Calculated properties

When Ag5Ga4 in #71 is calculated with r2SCAN, the mean Bader basin volume (Ag) is 17.8 Å³ and the mean Bader basin volume (Ga) is 16.1 Å³.